1L-MoS2, one impact of a neutral 5 eV H atom, incident along the normal, aimed at a point 0.1 Å from the highest Mo atom, on a line that passes 1.77 Å from S at the top and 1.80 Å from S at the top, slab at 0 K, depths below the host's highest atom, negative above it | r²SCAN molecular dynamics (remark: one trajectory, not a mean) | instantaneous projectile kinetic energy (t = 12.3 fs) 3.97 eV | instantaneous projectile kinetic energy (t = 14.5 fs) 4.51 eV | instantaneous projectile kinetic energy (t = 16.6 fs) 4.71 eV | instantaneous projectile kinetic energy (t = 18.7 fs) 4.78 eV | instantaneous projectile kinetic energy (t = 20.8 fs) 4.76 eV | instantaneous projectile kinetic energy (t = 22.9 fs) 4.74 eV
polar orthorhombic (Pca21) Hf0.5Zr0.5O2 with Y on 6.25% of the cation sites and compensating vacancies on 1.56% of the O sites, (111) film at +2% biaxial strain, one quasi-random Hf15Zr15Y2O63 cell, single domain, axis 1 the long one and 3 along the polarization as counted from fluorite | r²SCAN+rVV10 (remark: not checked against measurements) | elastic tensor component C44 79 GPa | elastic tensor component C55 59 GPa | elastic tensor component C66 99 GPa